[AK13] Rb2CdZrO4 (space group I-4): calculated smallest direct gap = 5.260 eV
[rev-vdW-DF2] zincblende beryllium sulphide (space group F-43m): calculated band gap = 3.11 eV; vs experimental value: band gap 5.5 eV
[HSE06 hybrid DFT] CaFe2Si2 (space group I4/mmm), +2% uniaxial strain along [100], other dimensions held (remark: doubtful): lowest optical phonon at the zone centre (negative if imaginary) = 137.4 cm⁻¹
[HSE06 hybrid DFT] RuMn4Ta (space group F-43m): density of states within about 0.2 eV of the Fermi level = 0.466 states/eV per atom, shear modulus (Hill average) = 124.6 GPa, Young's modulus (Hill average) = 326.4 GPa, elastic constant C11 = 419.8 GPa, elastic constant C12 = 218.6 GPa, elastic constant C44 = 143.8 GPa
[HSE06 hybrid DFT] Tl2LiRbBrCl3 (space group Pm): calculated band gap = 4.16 eV
[r2SCAN meta-GGA] Ru5TiSi4 (space group P4/mmm): energy of formation = -0.70 eV/atom
[DFT-LDA] ZrTiSnSe6 (space group P3m1): energy of formation = -0.93 eV/atom
[r2SCAN meta-GGA] In2Al2As3Sb (space group R3m), +1% uniaxial strain along [1-100]: calculated band gap = 0.00 eV
[DFT (PBEsol)] Zr2InC (space group R-3m): volume = 17.9 Å³/atom
[optB88-vdW] VCaB4 (space group P6/mmm), on the lattice of CaNbB4: density of states within about 0.2 eV of the Fermi level = 0.439 states/eV per atom
[rev-vdW-DF2] Co2YSiP (space group I4mm): energy of formation = -0.99 eV/atom
[DFT-LDA] MgZn4HgO6 (space group C2) (remark: doubtful: the cell and its end members may not have kept one structure): energy of mixing from Mg5HgO6 and Zn5HgO6 in the C2/m structure = -1.784 meV/atom